* gas-phase dissociative ionization e⁻ + Sn(OH)(dmamp) → Sn(dmamp)⁺ + OH + 2 e⁻, dmamp: 1-dimethylamino-2-methyl-2-propoxo: PBE0-D3(BJ)//ωB97X-D3(BJ) (remark: not checked against measurements) E$_{th}$ (thermochemical, 0 K) 9.35 eV